LAK on r2SCAN geometries gives a Ga atom (bonded to 4 O at 1.82 to 1.94 Å) in non-crystalline InGaZnO4 (pristine, quenched model 4) (remark: such values missed their lab check; a learned potential made the glass) a quadrupole coupling C_Q of ⁷¹Ga of 24.7 MHz. DFT (r2SCAN) gives a Ga atom (bonded to 4 O at 1.81 to 1.93 Å) in a-InGaZnO (In:Ga:Zn = 1:2:1) (pristine, quenched model 1) (remark: such values missed their lab check; a learned potential made the glass) a quadrupole coupling C_Q of ⁷¹Ga of 16.7 MHz and a field-gradient asymmetry η of 0.64. LAK on r2SCAN geometries predicts that a Ga atom (bonded to 4 O at 1.83 to 1.87 Å) (the 4th highest in coupling of 4 such) in a-InGaZnO (In:Ga:Zn = 1:4:1) (pristine, quenched model 1) (remark: such values missed their lab check; a learned potential made the glass) has a quadrupole coupling C_Q of ⁷¹Ga of -15.1 MHz. HSE06 on r2SCAN geometries predicts that a Ga atom (bonded to 4 O; 3.60 Å from the defect) at interstitial H (charge +1; as a hydroxyl; nearest metals Ga at 2.4 Å, In at 2.4 Å, Zn at 2.5 Å, Ga at 2.6 Å and Ga at 2.9 Å) in a-InGaZnO (In:Ga:Zn = 2:3:1) (remark: such values missed their lab check; a learned potential made the glass) has a quadrupole coupling C_Q of ⁷¹Ga of -10.4 MHz. HSE06 on r2SCAN geometries predicts that a Ga atom (neighbours O at 1.81, 1.84, 1.85 and 1.93 Å; nearest metal Ga at 3.15 Å; 3.72 Å from the defect) at interstitial H (charge +1; as a hydroxyl; nearest metals Ga at 2.3 Å, Zn at 2.4 Å, Ga at 2.8 Å, In at 3.1 Å and Zn at 3.2 Å) in a-InGaZnO (In:Ga:Zn = 4:2:3) (remark: such values missed their lab check; a learned potential made the glass) has a quadrupole coupling C_Q of ⁷¹Ga of -19.9 MHz and a field-gradient asymmetry η of 0.84. LAK on r2SCAN geometries gives a Ga atom (with a share of the trapped electrons; neighbours O at 1.89, 1.90 and 1.92 Å; nearest metal Ga at 2.50 Å; 1.72 Å from the defect) at an O vacancy (charge 0; the missing O was bonded to 3 Ga; nearest metals Ga at 1.5 Å, Ga at 1.7 Å, Ga at 2.5 Å, In at 3.0 Å and Ga at 3.3 Å) in amorphous In-Ga oxide (In:Ga = 1:1) (remark: such values missed their lab check; a learned potential made the glass) a quadrupole coupling C_Q of ⁷¹Ga of 15.0 MHz and a field-gradient asymmetry η of 0.81. HSE06 on r2SCAN geometries predicts that a Ga atom (bonded to 5 O at 1.85 to 2.02 Å) in a-InGaZnO (In:Ga:Zn = 2:1:2) (pristine, quenched model 3) (remark: such values missed their lab check; a learned potential made the glass; the sign means little, as η is near 1) has a quadrupole coupling C_Q of ⁷¹Ga of -11.4 MHz. LAK on r2SCAN geometries predicts that a Ga atom (bonded to 4 O; 3.76 Å from the defect) at an O vacancy (charge 0; the missing O was bonded to 3 Ga; nearest metals Ga at 1.6 Å, Ga at 1.6 Å, Ga at 1.9 Å, Ga at 3.4 Å and Ga at 3.5 Å) in amorphous Ga2O3 (remark: such values missed their lab check; a learned potential made the glass) has a quadrupole coupling C_Q of ⁷¹Ga of 9.4 MHz.